DFT results

Calculations on the (11-20) surface of RuPt (P-6m2) (5.5 Å film) with r²SCAN yield a nearest-neighbor distance averaged over all atoms of 2.555 Å, a geometric slab thickness excluding atomic radii of 4.021 Å and a separation of the closest pair of atoms of 2.494 Å.
Calculations on ScAlN2 (010) (Cm) (slab thickness = 15.4 Å) with GGA-PBEsol yield a nearest-neighbor distance averaged over all atoms of 1.920 Å, a geometric slab thickness excluding atomic radii of 13.93 Å and a separation of the closest pair of atoms of 1.827 Å.
With GGA-PBE, we obtain for FeSi-type ruthenium monosilicide (001) (slab thickness = 9.5 Å) a nearest-neighbor distance averaged over all atoms of 2.415 Å, a geometric slab thickness excluding atomic radii of 7.827 Å and a separation of the closest pair of atoms of 2.390 Å.
With GGA-PBE, we obtain for NaCl-type scandium phosphide (001) (slab thickness = 8.0 Å) a nearest-neighbor distance averaged over all atoms of 2.613 Å, a geometric slab thickness excluding atomic radii of 5.443 Å and a separation of the closest pair of atoms of 2.566 Å.
With GGA-PBEsol, we obtain for NbWMo2 (010) (Cmmm) (slab thickness = 6.7 Å) a nearest-neighbor distance averaged over all atoms of 2.690 Å, a geometric slab thickness excluding atomic radii of 4.646 Å and a separation of the closest pair of atoms of 2.659 Å.
Calculations on the (11-20) surface of wurtzite GaP (P63mc) (9.7 Å film) with GGA-PBE yield a nearest-neighbor distance averaged over all atoms of 2.354 Å, a geometric slab thickness excluding atomic radii of 8.105 Å and a separation of the closest pair of atoms of 2.315 Å.
Calculations on a (11-20) slab of NiAl3 (nickel trialuminide) (R-3m) (slab thickness = 8.6 Å) with GGA-PBE yield a nearest-neighbor distance averaged over all atoms of 2.492 Å, a geometric slab thickness excluding atomic radii of 7.146 Å and a separation of the closest pair of atoms of 2.326 Å.
With r²SCAN, we obtain for m-hafnium oxide (001) (slab thickness = 13.1 Å) a nearest-neighbor distance averaged over all atoms of 2.021 Å, a geometric slab thickness excluding atomic radii of 12.60 Å and a separation of the closest pair of atoms of 1.952 Å.
With GGA-PBE, we obtain for RbBiO2 (001) (C2/c) (slab thickness = 7.6 Å) a nearest-neighbor distance averaged over all atoms of 2.288 Å, a geometric slab thickness excluding atomic radii of 5.535 Å and a separation of the closest pair of atoms of 2.013 Å.
With GGA-PBE, we obtain for delta-Ni2Al3 (10-10) (P-3m1) (slab thickness = 10.5 Å) a nearest-neighbor distance averaged over all atoms of 2.408 Å, a geometric slab thickness excluding atomic radii of 9.140 Å and a separation of the closest pair of atoms of 2.338 Å.
With GGA-PBEsol, we obtain for CoAgAl2 (110) (P4/mmm) (slab thickness = 4.0 Å) a nearest-neighbor distance averaged over all atoms of 2.506 Å, a geometric slab thickness excluding atomic radii of 2.131 Å and a separation of the closest pair of atoms of 2.407 Å.
Calculations on a freestanding sheet of InGaS2 (P-3m1) (thickness 1 layer) with PBE+D3(BJ) yield a nearest-neighbor distance averaged over all atoms of 2.448 Å, a height difference Δz between the highest and lowest atoms of 4.951 Å and a unit-cell parameter a of 3.725 Å.